{"compound": "F solute at the Σ5(310)[001] STGB in bcc Ta", "system": "substituting for Ta 1.1 Å from the boundary plane, one solute atom per 1.04 nm²", "method": "r²SCAN", "remark": "this method missed its lab check; the solute relaxes over 1 Å off that site", "impurity segregation energy, bulk Ta interstitial site as zero (negative = exothermic segregation) [eV]": -0.19}